Computed values

When MgSb2O6 [P42/mnm] (temperature: 300, grain: 100) is calculated with Boltzmann equation in PET-MAD, on a structure that the potential relaxed and DFT didn't, the orientationally averaged lattice thermal conductivity κ_lat with grain-boundary scattering (d = 100 nm, T = 300 K, ML potential, BTE) is 13.69 W/mK.